{"compound": "Mg4HfAg5", "space_group": "P4/mmm", "system": "(101) surface, 6.3 Å film", "method": "HSE", "remark": "doubtful: it includes the strain energy of another functional's geometry", "surface energy γ [J/m2]": 1.15}
{"compound": "orthorhombic Zn3SSeTe", "space_group": "No. 44", "system": "(100) slab, t_film = 4.0 Å", "method": "GGA-PBEsol", "surface energy γ [J/m2]": 0.32}